First-principles data

## monoclinic Cu2GeS3 [Cc], S on Ge's site, in the growth that favours it most
r2SCAN with HSE06 band edges results
remark: further charges may be stable
defect formation energy at the valence band maximum (q = -1): 3.70 eV
defect formation energy at the valence band maximum (q = -2): 4.95 eV